{"compound": "GaIn3N4", "space_group": "C2/m", "method": "r²SCAN", "crystallographic density Dx [g/cm³]": 8.209, "average nearest-neighbour interatomic distance [Å]": 2.231, "unit cell dimension a [Å]": 10.70, "b-axis length [Å]": 3.224, "lattice parameter c [Å]": 5.599, "β angle of the conventional unit cell [deg]": 100.1}